compound, symmetry, system, theory, remark, result
AlGaMgS3Se, Cm, -, r2SCAN, -, Al–neighbour distance averaged over the 4 closest atoms 2.290 Å
TiCsTeSe, Cc, -, HSE06, -, mass density 3.992 g/cm^3; mean distance to the closest neighbouring atom 2.848 Å; lattice constant a 8.239 Å; lattice parameter b 13.55 Å; unit-cell edge length c 6.250 Å; conventional unit cell angle β 112.5 deg
LaPtCu4, F-43m, "Zn substituting for Pt, 1 in 4", LDA, -, density of states within about 0.4 eV of the Fermi energy 0.460 states/eV per atom
Cu2B2S3Se, C2, "Pt substituting for Cu, 1 in 8", r2SCAN+D3(BJ)-ATM, -, substitution energy E_sub 1.6 eV
Ag2GeS3, Cc, "(010) surface, 6.0 Å film", r2SCAN, -, surface formation energy 0.4 J/m2
Fe5Ni6Ge, Immm, -, SevenNet-l3i5 (machine-learned potential), -, Voigt–Reuss–Hill shear modulus 55.45 GPa; VRH-averaged elastic modulus E 149.1 GPa; Poisson's ratio from the Hill-averaged bulk and shear moduli 0.344; aggregate compressional wave velocity V_P 5.263 km s⁻¹; v_t (polycrystal) 2.565 km s⁻¹; Debye temperature from elastic constants 379.4 K
Ge3SSeTe, P1, "neutral S-site vacancy (site 1 of 2), 36-atom simulation cell", LDA, -, calculated energy gap between occupied and unoccupied states 0.082 eV
V2MoO6 (vanadium molybdenum oxide), P42/mnm, "(001) facet, film thickness 16.5 Å", HSEsol, -, maximum site-projected spin moment 1.480 Bohr magnetons
KCsSSe, P3m1, -, TASK, doubtful, directionally averaged hole effective mass (harmonic mean) 3.192 m₀
BaPb2Sc4O9, R-3m, -, r2SCAN, -, volume per atom 14 Å^3/atom
CdAs2 (cadmium arsenide), I4122, "Re atom occupying a Cd lattice site, 1 in every 8 substituted", PBEsol, "doubtful: the moment doesn't fit the electron count, so bands are partly filled on this k-mesh", total spin moment per cell 0.502 Bohr magnetons; maximum site-projected spin moment 0.216 Bohr magnetons
BaCeN2 (barium cerium nitride), P63/mmc, "(11-20) facet, film thickness 9.1 Å", SG4, -, electron affinity 1.1 eV
Mg2AlGa3O8 (magnesium aluminum gallium oxide), Cm, -, PBEsol, -, mean electronic dielectric constant ε_∞ 3.725; mean long-wavelength refractive index 1.930
LiBaInCl6 (lithium barium indium chloride), P312, -, PBEsol, -, bulk modulus B 27 GPa
Hf4Nb2Al3C3 (hafnium niobium aluminum carbide), C2/c, "Zn atom occupying an Al lattice site (site 2 of 2), 1 in every 6 substituted", vdW-DF-cx, -, density of states within about 0.4 eV of the Fermi energy 0.378 states/eV per atom
Al2AsN, Cm, -, r2SCAN, doubtful, directionally averaged hole effective mass (harmonic mean) 0.622 m₀
(100) AlInCu2S2Se2 surface, C2, film thickness 5.5 Å, r2SCAN, -, electron affinity 3.6 eV
Cs2Rb2KNaAs2, P3m1, -, r2SCAN, -, "E_mix (ref. Rb4KNaAs2 and Cs4KNaAs2, both P-6m2) 6.590 meV atom⁻¹"
Cd3SSe2, P3m1, "P atom occupying a Se lattice site (site 2 of 4), doped with 8.33% phosphorus", PBEsol+D3, "doubtful: the moment doesn't fit the electron count, so bands are partly filled on this k-mesh", total spin moment per cell 0.555 Bohr magnetons; maximum site-projected spin moment 0.172 Bohr magnetons
Y-Cu-In compound Y4CuIn, P21/m, "Sr atom occupying an Y lattice site (12-fold site), 1 in every 16 substituted", HSE06, -, density of states within about 0.4 eV of the Fermi energy 0.629 states/eV per atom
InRhF6 (indium rhodium fluoride), C2/m, "neutral F-site vacancy (site 1 of 2), 32-atom simulation cell", rVV10, -, total spin moment per cell 1 Bohr magnetons; maximum site-projected spin moment 0.608 Bohr magnetons
Li-Mo-Os-Al compound LiMoOsAl, F-43m, "(110) facet, film thickness 10.6 Å", HSE06, -, calculated band gap E_g 0.0 eV
MgBeZn2O4 (magnesium beryllium zinc oxide), I-42m, -, PBEsol, -, formation energy -2.1 eV/atom
Cr4SbSe8, R-3m, "S atom occupying a Se lattice site (3-fold site), 1 in every 16 substituted", LDA, -, density of states within about 0.4 eV of the Fermi energy 0.457 states/eV per atom; spin polarization near the Fermi level 88.20 %; total spin moment per cell 22.12 Bohr magnetons; maximum site-projected spin moment 3.379 Bohr magnetons
Ni-Al compound Ni2Al, Pnma, -, HSE06, -, density of states within about 0.4 eV of the Fermi energy 0.358 states/eV per atom
Zr-Au-Ga compound Zr4AuGa, P4/mcc, "(101) facet, film thickness 4.2 Å", PBEsol, -, E_vac − E_F 3.8 eV
BaYB12 (barium yttrium boride), Fm-3m, "La atom occupying a Ba lattice site, 1 in every 4 substituted", HSE06, -, density of states within about 0.4 eV of the Fermi energy 0.082 states/eV per atom
Ga4Al2AsP5, P1, -, PET-MAD-S 1.6+D3(BJ) (machine-learned potential), -, aggregate compressional wave velocity V_P 6.151 km s⁻¹; v_t (polycrystal) 3.540 km s⁻¹; Debye temperature from elastic constants 427.9 K
Au-Cu compound Au8Cu3, C2/m, -, PBEsol, -, density of states within about 0.4 eV of the Fermi energy 0.294 states/eV per atom
CaSrNH, Imma, -, PBEsol, -, "Voigt–Reuss–Hill shear modulus 38.46 GPa; VRH-averaged elastic modulus E 92.76 GPa; E_mix (ref. Sr2NH and Ca2NH, both Fd-3m) 20.49 meV atom⁻¹; Poisson's ratio from the Hill-averaged bulk and shear moduli 0.206; aggregate compressional wave velocity V_P 5.520 km s⁻¹; v_t (polycrystal) 3.359 km s⁻¹"
Ti-Sn compound Ti3Sn, Pm-3m, "Fe atom occupying a Ti lattice site, 1 in every 24 substituted", r2SCAN, -, density of states within about 0.4 eV of the Fermi energy 0.973 states/eV per atom; spin polarization near the Fermi level 2.59 %; total spin moment per cell 2.157 Bohr magnetons; maximum site-projected spin moment 2.818 Bohr magnetons
Ti-Mo-Al compound Ti2MoAl, -, "(110) slab, ≈14 Å thick, Ti → Ta substitution at the outermost Ti sites", r2SCAN, -, density of states within about 0.2 eV of the Fermi energy 0.616 states/eV per atom